| Formula | Space group | Functional | Remark | Enthalpy of mixing ΔH_mix from the Fm-3m end members AlN and AlP [meV atom⁻¹] |
|---|---|---|---|---|
| Al4P3N | #221 | vdW-DF3-opt2 | doubtful: the cell and its end members may not have kept one structure | 378.4 |